r²SCAN predicts that AlAu4Si3Y2 (P-4m2) has a density of states at the Fermi level of 0.23 per eV per atom.
r²SCAN predicts that CrGaRh6 (P4/mmm) has a density of states at the Fermi level of 0.83 per eV per atom.
r²SCAN predicts that Co8MgNb3 (P3m1) has a density of states at the Fermi level of 0.98 per eV per atom.
r²SCAN predicts that ScCuZn (P-6m2) has a density of states at the Fermi level of 0.57 per eV per atom.
r²SCAN gives S8V4W (P6_3/mmc) a density of states at the Fermi level of 0.070 per eV per atom.
r²SCAN gives GaLa2Si3Zn4 (P-4m2) a density of states at the Fermi level of 0.21 per eV per atom.
r²SCAN gives ScSn2YZn2 (P6_3/mmc) a density of states at the Fermi level of 0.18 per eV per atom.
r²SCAN predicts that Al2Co9V (P4/mmm) has a density of states at the Fermi level of 0.71 per eV per atom.